With HSE06 + spin-orbit coupling, we obtain for orthorhombic Ga2Te3 (Imm2, #44) a Sa (undoped, 600 K) of -22 μV K⁻¹, a Sa (undoped, 900 K) of -11 μV K⁻¹, a b-axis Seebeck coefficient αb (undoped, T = 600 K) of -954 μV K⁻¹, a b-axis Seebeck coefficient αb (undoped, T = 900 K) of -736 μV K⁻¹, a Seebeck coefficient Sc of the undoped material at 600 K of -512 μV K⁻¹ and a Seebeck coefficient Sc of the undoped material at 900 K of -390 μV K⁻¹.
With r²SCAN+U, we obtain for orthorhombic K2CrCl5·H2O (Pnma, #62) a root-mean-square displacement of chlorine atoms along a at 298 K of 0.173 Å, a b-axis RMS displacement of Cl at 298 K of 0.160 Å and a root mean square atomic displacement (Cl, ∥ c, 298 K) of 0.166 Å.
With r²SCAN+rVV10, we obtain for monoclinic RhBr3 (C2/m, #12) a ΔHf of -0.56 eV per atom. In the lab, RhBr3 (C2/m) shows a formation enthalpy of -50.4 kcal/mol (298 K).
With r2SCAN, we obtain for cubic K2B12H12 (Fm-3, #202) an ε(0) of 4.4.